1. H1 Rb1 S1 (space group R3m), external pressure of 3 GPa: DFT (r2SCAN) enthalpy relative to the Cmcm structure 12.16 meV/atom